According to HSE06, the LaAu2 (110) surface (Imma) (7.8 Å film) has a calculated band-gap energy of 0.00 eV.
According to HSE06, MnCo3Fe6Ni6 (I4mm) has a calculated band-gap energy of 0.00 eV.
At the HSE06 level, the (111) surface of Pt3In8Ga (Pm-3m) (7.4 Å film) shows a calculated band-gap energy of 0.00 eV.
At the HSE06 level, Ti2MoAu (P4/mmm) shows a calculated band-gap energy of 0.00 eV.